First-principles data

crystal  symmetry  case  theory  net magnetic moment [μB/atom]
CrBr₃ (chromium(III) bromide)  R3̄, #148  free-standing 2D crystal, 2 layers thick  HSE06  0.75